Calculated properties

diamond (carbon), substitutional Be atom, charge 0, spin 1, about Cs symmetry, nucleus: C with 3 C at 1.50 to 1.51 Å and 1 Be at 1.74 Å, with the most spin, mean of 2 alike; DD-PBE0 on HSE06 geometries; carbon-13 contact hyperfine coupling: 34.0 MHz; axial component b of the carbon-13 hyperfine tensor (A∥ = a + 2b): 20.9 MHz; Voronoi spin population of the atom: 0.339 electrons
4H-silicon carbide, Si-site Cd, 4H polytype, charge 0, spin 1, on the hexagonal site of Si, about Cs symmetry, nucleus: C with 4 Si at 1.88 to 1.89 Å, 2.89 Å from the atom with the most spin, mean of 2 alike; DD-PBE0 on HSE06 geometries; carbon-13 contact hyperfine coupling: 4.86 MHz; axial component b of the carbon-13 hyperfine tensor (A∥ = a + 2b): 4.25 MHz; Voronoi spin population of the atom: 0.073 electrons